Simulation summary

[DFT-PBEsol] potassium lithium phosphide (KLi2P) [Pmmn]: effective mass of electrons = 0.30 m₀
[r2SCAN+D4] RbHCl2 [I4/mcm]: effective mass of electrons = 0.43 m₀
[DFT-r2SCAN] CuYGeS4 [I-4] (remark: doubtful: it relaxed to a cell whose proportions differ from the given one's by over 8%): effective mass of electrons = 2.20 m₀
[SCAN] cubic perovskite barium metasilicate: effective mass of electrons = 0.25 m₀
[DFT-r2SCAN] lead tin telluride (PbSn5Te6) [C2/m] (remark: doubtful: the gap is so narrow that the bands may be inverted): effective mass of electrons = 0.12 m₀
[optB88-vdW] rubidium aluminum silicide (RbAlSi) [P-6m2]: effective mass of electrons = 0.28 m₀
[DFT-PBEsol] Cs2Be2Br3Cl3 [P1]: effective mass of electrons = 0.37 m₀
[GLLB-SC] TiSiC2 [P-4m2]: effective mass of electrons = 0.50 m₀